According to HSE06+SOC, electrons in yttrium orthoscandate (space group P6₃cm, hexagonal) has a Seebeck coefficient S at T = 300 K and doping concentration 1e+18 cm⁻³ of -635 μV/K, a Seebeck coefficient S at T = 300 K and doping concentration 1e+19 cm⁻³ of -437 μV/K, a Seebeck coefficient S at T = 300 K and doping concentration 1e+20 cm⁻³ of -239 μV/K and a Seebeck coefficient S at T = 300 K and doping concentration 1e+21 cm⁻³ of -62 μV/K.